Within DFT (r2SCAN), Ru on Si's site at the 30° Shockley partial in Si [Fd-3m] (Burgers vector 1/6⟨112⟩, line along ⟨110⟩, glide plane (111), core structure: glide set, with its core atoms paired along the line, one defect per 15.4 Å of line) is found to have a shortest interatomic distance from Ru in the bulk crystal (charge state 0) of 2.31 Å, a q_Löwdin(Ru), bulk, defect charge 0 of 0.07 e and a relaxation volume Ω_rel in the bulk for charge state 0 of -2.9 Å^3.